Calculated properties

Crystal  Case  Functional  Remark  Result
the aqueous cleavage of the Si-Cl bond of Si(SiH3)3-Cl (a cluster model of silicon after a halogen's etch) by water  6 further explicit waters, in pure water, direct path with no adduct  r²SCAN-D4/SMD//B3LYP-D4  this method missed its lab check; the change with temperature is unreliable  log10 of the Eyring rate per bond in s⁻¹ (80 °C, in pure water) 6.5; log10 of the Eyring rate per bond in s⁻¹ (160 °C, in pure water) 6.1
the aqueous cleavage of the Si-N bond of SiF3-N(SiH3)2 (a cluster model of silicon nitride) by acid hydrolysis with H3O⁺  6 further explicit waters, etchant at 1 mol/L, associative path  ωB97M-V/C-PCM//B3LYP-D4  this method missed its lab check; the change with temperature is unreliable; probably too high, as the hydronium must stay beside the bond; ωB97M-V's Si-N barriers are far below those from measured etch rates  log10 of the Eyring rate per bond in s⁻¹ (80 °C, 1 mol/L of etchant) 3.3; log10 of the Eyring rate per bond in s⁻¹ (160 °C, 1 mol/L of etchant) 3.0
the aqueous oxidation of the Si-Si bond of Si(OH)2-Si on an edge of a ten-atom cage cut from silicon and capped with H, as on a (100) face (a cluster model of silicon) by ClO⁻  3 further explicit waters, etchant at 1 mol/L, one-step oxidation  ωB97M-V/C-PCM//B3LYP-D4  this method missed its lab check; the change with temperature is unreliable; only the oxidant's O transfer was searched, and its Cl transfer may be much faster  log10 of the Eyring rate per bond in s⁻¹ (80 °C, 1 mol/L of etchant) 6.6
Si-H bond cleavage in Si(SiH3)3-H (Si cluster model) by aqueous F⁻  4 additional explicit water molecules, 1 M etchant, associative mechanism  LC-ωPBE-D3(BJ)/SMD//B3LYP-D4  this method missed its lab check; the change with temperature is unreliable  log10 of the Eyring rate per bond in s⁻¹ (80 °C, 1 mol/L of etchant) -6.9
Si-Si bond oxidation by Br2 in water (silicon cluster model Si(SiH3)(OH)2-SiH3)  one-step oxidation, [etchant] = 1 M, 3 extra explicit H2O  LC-ωPBE-D3(BJ)/SMD//B3LYP-D4  this method missed its lab check; the change with temperature is unreliable  log10 of the Eyring rate per bond in s⁻¹ (80 °C, 1 mol/L of etchant) -0.5
hydrolysis of the B-O bond in B(OH)2-OSi(OH)3 (a borosilicate glass cluster model) by water in aqueous solution  neat H₂O, associative path, 4 added explicit H₂O  ωB97M-V/C-PCM//B3LYP-D4  this method missed its lab check; the change with temperature is unreliable  log10 of the Eyring rate per bond in s⁻¹ (80 °C, in pure water) 1.8; log10 of the Eyring rate per bond in s⁻¹ (160 °C, in pure water) 1.8
the aqueous cleavage of the Si-H bond of Si(SiH3)F2-H (a cluster model of silicon) by F⁻ with NH4⁺  3 further explicit waters, etchant at 1 mol/L, its parts already together, associative path  r²SCAN-D4/SMD//B3LYP-D4  this method missed its lab check; the change with temperature is unreliable  log10 of the Eyring rate per bond in s⁻¹ (80 °C, 1 mol/L of preassociated etchant) 2.3
aqueous Zr(OH)3-OZr(OH)3 + HF reaction (Zr–O cleavage, ZrO2 cluster model)  1 further explicit water, etchant at 1 M, pathway in which the metal is attacked first by the new group  LC-ωPBE-D3(BJ)/SMD//B3LYP-D4  this method missed its lab check; the change with temperature is unreliable; rough, as its top isn't a saddle; the metal has fewer neighbors than in many solids, so may react far more easily than its film; the metal may hold too few waters; ωB97M-V's barriers on metals are below measured ones; forms with a further bridge, which can be much lower, were left out  log10 of the Eyring rate per bond in s⁻¹ (80 °C, 1 mol/L of etchant) 5.2
oxidation of the Si–H bond in the silicon cluster model Si(SiH3)3–H by HO2⁻ in aqueous solution  explicit solvation by 2 extra waters, 1 molar etchant, oxidation in more than one elementary step  r²SCAN-D4/SMD//B3LYP-D4  this method missed its lab check; the change with temperature is unreliable  log10 of the Eyring rate per bond in s⁻¹ (80 °C, 1 mol/L of etchant) 4.7
the aqueous cleavage of the Si-O bond of Si(CH3)(OH)2-OSi(OH)3 (a cluster model of a low-k organosilicate) by F⁻ with NH4⁺  3 further explicit waters, etchant at 1 mol/L, its parts already together, associative path  ωB97M-V/C-PCM//B3LYP-D4  this method missed its lab check; the change with temperature is unreliable  log10 of the Eyring rate per bond in s⁻¹ (80 °C, 1 mol/L of preassociated etchant) 2.5
H3PO4-assisted hydrolysis of the Si-O bond of Si(CH2CH2CF3)(OH)2-OSiH3 in water (cluster model of a low-k film or silane monolayer)  3 additional explicit water molecules, 1 M etchant, associative mechanism  ωB97M-V/C-PCM//B3LYP-D4  this method missed its lab check; the change with temperature is unreliable  log10 of the Eyring rate per bond in s⁻¹ (80 °C, 1 mol/L of etchant) -4.6; log10 of the Eyring rate per bond in s⁻¹ (160 °C, 1 mol/L of etchant) -3.8
hydrolysis of the Si–H bond of the silicon cluster model Si(SiH3)3-H in water  neat H₂O, associative path, 4 added explicit H₂O  LC-ωPBE-D3(BJ)/SMD//B3LYP-D4  this method missed its lab check; the change with temperature is unreliable  log10 of the Eyring rate per bond in s⁻¹ (80 °C, in pure water) -7.5; log10 of the Eyring rate per bond in s⁻¹ (160 °C, in pure water) -5.5
the aqueous cleavage of the Si-O bond of Si(OH)2-O in the ring Si(OH)2O(SiH2O)3 (a cluster model of SiO2) by F⁻ with NH4⁺  3 further explicit waters, etchant at 1 mol/L, its parts already together, associative path  LC-ωPBE-D3(BJ)/SMD//B3LYP-D4  this method missed its lab check; the change with temperature is unreliable  log10 of the Eyring rate per bond in s⁻¹ (80 °C, 1 mol/L of preassociated etchant) 1.2
reaction of aqueous HF with Ga(OH)2(H2O)-OSn(OH)3 (a model cluster for oxides of In, Ga, Zn or Sn, including IGZO and ITO) that breaks the Ga-O bond  extra explicit waters: 3, etchant: 1 M, path: new group binds to the metal first  r²SCAN-D4/SMD//B3LYP-D4  this method missed its lab check; the change with temperature is unreliable; the metal has fewer neighbors than in many solids, so may react far more easily than its film; the metal may hold too few waters; ωB97M-V's barriers on metals are below measured ones; forms with a further bridge, which can be much lower, were left out  log10 of the Eyring rate per bond in s⁻¹ (80 °C, 1 mol/L of etchant) 8.0
hydrolysis of the Zr–O bond in the ZrO2 cluster model Zr(OH)3-OZr(OH)3 by H2O in aqueous solution  hydrolysis in pure water, 4 additional explicit water molecules  PBE0-D3(BJ)/SMD//B3LYP-D4  this method missed its lab check; the change with temperature is unreliable; the metal has fewer neighbors than in many solids, so may react far more easily than its film; the metal may hold too few waters; ωB97M-V's barriers on metals are below measured ones; forms with a further bridge, which can be much lower, were left out  log10 of the Eyring rate per bond in s⁻¹ (80 °C, in pure water) 6.1; log10 of the Eyring rate per bond in s⁻¹ (160 °C, in pure water) 7.3
OH⁻ attack on an AlCl2(H2O)-NHAl(OH)2(H2O) cluster representing AlN with Al–N bond rupture in aqueous medium  3 additional explicit water molecules, 1 M etchant, hydrolysis  ωB97M-V/C-PCM//B3LYP-D4  this method missed its lab check; the change with temperature is unreliable; the metal has fewer neighbors than in many solids, so may react far more easily than its film; the metal may hold too few waters; ωB97M-V's barriers on metals are below measured ones; forms with a further bridge, which can be much lower, were left out  log10 of the Eyring rate per bond in s⁻¹ (80 °C, 1 mol/L of etchant) 8.6
breaking of the germanium-germanium bond in GeH(GeH3)(OH)-GeH3 (a molecular model of germanium) by the NH2O⁻ ion in water  3 additional explicit water molecules, 1 M etchant, associative mechanism  ωB97M-V/C-PCM//B3LYP-D4  this method missed its lab check; the change with temperature is unreliable; ωB97M-V's barriers for Ge and SiGe are far above those from measured etch rates  log10 of the Eyring rate per bond in s⁻¹ (80 °C, 1 mol/L of etchant) 2.5
the aqueous oxidation of the Si-H bond of Si(CH3)3-H (a cluster model of hydrogen-rich SiC or SiCO) by peracetic acid  3 further explicit waters, etchant at 1 mol/L, one-step oxidation  PBE0-D3(BJ)/SMD//B3LYP-D4  this method missed its lab check; the change with temperature is unreliable; B3LYP-D4 and ωB97M-V disagree, so the saddle may be misplaced  log10 of the Eyring rate per bond in s⁻¹ (80 °C, 1 mol/L of etchant) -3.2
the aqueous cleavage of the Si-O bond of Si(OSiH3)2F-OSiH3 (a cluster model of SiO2) by H2SO4  3 further explicit waters, etchant at 1 mol/L, its parts already together, associative path  LC-ωPBE-D3(BJ)/SMD//B3LYP-D4  this method missed its lab check  log10 of the Eyring rate per bond in s⁻¹ (25 °C, 1 mol/L of preassociated etchant) 0.0
aqueous GaCl2(H2O)-NH2 + HF reaction (Ga–N cleavage, GaN cluster model)  extra explicit waters: 3, etchant: 1 M, path: new group binds to the metal first  r²SCAN-D4/SMD//B3LYP-D4  this method missed its lab check; the change with temperature is unreliable; the metal has fewer neighbors than in many solids, so may react far more easily than its film; the metal may hold too few waters; ωB97M-V's barriers on metals are below measured ones  log10 of the Eyring rate per bond in s⁻¹ (80 °C, 1 mol/L of etchant) 6.0
breaking of the Si–H bond in SiH2(OH)-H by aqueous HF2⁻  3 additional explicit water molecules, 1 M etchant, associative mechanism  PBE0-D3(BJ)/SMD//B3LYP-D4  this method missed its lab check; the change with temperature is unreliable  log10 of the Eyring rate per bond in s⁻¹ (80 °C, 1 mol/L of etchant) 4.1
the aqueous cleavage of the Hf-O bond of Hf(OH)3-OHf(OH)3 (a cluster model of HfO2) by HO2⁻ (keeping its O-O bond)  3 further explicit waters, etchant at 1 mol/L, a path on which the metal first binds the new group  LC-ωPBE-D3(BJ)/SMD//B3LYP-D4  this method missed its lab check; the change with temperature is unreliable; the metal has fewer neighbors than in many solids, so may react far more easily than its film; the metal may hold too few waters; ωB97M-V's barriers on metals are below measured ones; forms with a further bridge, which can be much lower, were left out  log10 of the Eyring rate per bond in s⁻¹ (80 °C, 1 mol/L of etchant) 6.2
the aqueous cleavage of the Si-N bond of Si(OH)2F-NHSiH3 (a cluster model of silicon nitride) by water (helped by NH3)  3 further explicit waters, etchant at 1 mol/L, associative path  ωB97M-V/C-PCM//B3LYP-D4  this method missed its lab check; the change with temperature is unreliable; ωB97M-V's Si-N barriers are far below those from measured etch rates  log10 of the Eyring rate per bond in s⁻¹ (80 °C, 1 mol/L of etchant) 5.6
Ge–Ge bond rupture on H₂O attack in aqueous medium (germanium represented by the cluster Ge(OH)2F–GeH3)  neat H₂O, associative path, 3 added explicit H₂O  PBE0-D3(BJ)/SMD//B3LYP-D4  this method missed its lab check; the change with temperature is unreliable; ωB97M-V's barriers for Ge and SiGe are far above those from measured etch rates  log10 of the Eyring rate per bond in s⁻¹ (80 °C, in pure water) -11.5; log10 of the Eyring rate per bond in s⁻¹ (160 °C, in pure water) -8.6
oxidation of the Si–H bond in the silicon cluster model Si(SiH3)F2–H by HO2⁻ in aqueous solution  explicit solvation by 3 extra waters, 1 molar etchant, oxidation in more than one elementary step  PBE0-D3(BJ)/SMD//B3LYP-D4  this method missed its lab check; the change with temperature is unreliable  log10 of the Eyring rate per bond in s⁻¹ (80 °C, 1 mol/L of etchant) 3.3
aqueous-phase reaction of HF with Si(OH)3-SiH2F (Si cluster model) that breaks the Si-Si bond  3 additional explicit water molecules, 1 M etchant, associative mechanism  LC-ωPBE-D3(BJ)/SMD//B3LYP-D4  this method missed its lab check; the change with temperature is unreliable  log10 of the Eyring rate per bond in s⁻¹ (80 °C, 1 mol/L of etchant) -3.0
aqueous cleavage of the Si-O bond of Si-OH at a corner of the cube Si8O12, whose other corners bear H (a cluster model of SiO2) by water (helped by H3PO4)  3 additional explicit water molecules, 1 M etchant, associative mechanism  LC-ωPBE-D3(BJ)/SMD//B3LYP-D4  this method missed its lab check; the change with temperature is unreliable  log10 of the Eyring rate per bond in s⁻¹ (80 °C, 1 mol/L of etchant) -0.7; log10 of the Eyring rate per bond in s⁻¹ (160 °C, 1 mol/L of etchant) -0.3
HF2⁻ attack on a Si(OH)3-Ge(SiH3)3 cluster representing SiGe with Si–Ge bond rupture in aqueous medium  3 additional explicit water molecules, 1 M etchant, associative mechanism  r²SCAN-D4/SMD//B3LYP-D4  this method missed its lab check; the change with temperature is unreliable; ωB97M-V's barriers for Ge and SiGe are far above those from measured etch rates  log10 of the Eyring rate per bond in s⁻¹ (80 °C, 1 mol/L of etchant) 5.5
hydrolytic Hf–N bond scission by H2O in aqueous solution (oxidised hafnium nitride surface modelled as a Hf(OH)3-NHHf(OH)3 cluster)  hydrolysis in pure water, 3 additional explicit water molecules  PBE0-D3(BJ)/SMD//B3LYP-D4  this method missed its lab check; the change with temperature is unreliable; the metal has fewer neighbors than in many solids, so may react far more easily than its film; the metal may hold too few waters; ωB97M-V's barriers on metals are below measured ones; forms with a further bridge, which can be much lower, were left out  log10 of the Eyring rate per bond in s⁻¹ (80 °C, in pure water) 3.4; log10 of the Eyring rate per bond in s⁻¹ (160 °C, in pure water) 4.9
aqueous cleavage of the Si-N bond of Si(OSi(OH)3)(OH)2-NHSiH3 (a cluster model of nitride with silica on it) by HF with H3PO4  associative route in 1 M pre-associated etchant with 3 extra explicit solvent waters  LC-ωPBE-D3(BJ)/SMD//B3LYP-D4  this method missed its lab check; the change with temperature is unreliable; ωB97M-V's Si-N barriers are far below those from measured etch rates  log10 of the Eyring rate per bond in s⁻¹ (80 °C, 1 mol/L of preassociated etchant) 7.4; log10 of the Eyring rate per bond in s⁻¹ (160 °C, 1 mol/L of preassociated etchant) 6.1
OH⁻ attack on a WO2(OH)-OWO2OH cluster representing WO3 with W–O bond rupture in aqueous medium  2 additional explicit water molecules, 1 M etchant, hydrolysis  ωB97M-V/C-PCM//B3LYP-D4  this method missed its lab check; the change with temperature is unreliable; rough, as its top isn't a saddle; the metal has fewer neighbors than in many solids, so may react far more easily than its film; the metal may hold too few waters; ωB97M-V's barriers on metals are below measured ones; forms with a further bridge, which can be much lower, were left out  log10 of the Eyring rate per bond in s⁻¹ (80 °C, 1 mol/L of etchant) 9.5
aqueous-phase F⁻ attack that cleaves the Si–N bond of the SiN_x model cluster SiF3-N(SiH3)2  2 additional explicit water molecules, 1 M etchant, associative mechanism  DLPNO-CCSD(T)/CBS//B3LYP-D4 plus ωB97M-V/SMD solvation  this method missed its lab check; the change with temperature is unreliable; ωB97M-V's Si-N barriers are far below those from measured etch rates  log10 of the Eyring rate per bond in s⁻¹ (80 °C, 1 mol/L of etchant) 1.8